DFT results

An O atom (neighbours Ga at 1.90 Å (which has 4 O), In at 2.24 Å (5 O), In at 2.25 Å (6 O), In at 2.37 Å (5 O)) in amorphous InGaZnO4 (defect-free, quenched sample 3, 1 eV broadening, energy scale calibrated to ZnO's measured peak) was studied in r2SCAN with a full core hole (remark: not checked against measurements; a learned potential made the glass), where its O K-edge absorption cross section at the 1st of 3 peaks equals 1.14 Mb, its O K-edge absorption cross section at the 2nd of 3 peaks equals 0.83 Mb and its peak absorption cross section σ_peak at the oxygen K edge (3rd peak out of 3) equals 0.33 Mb.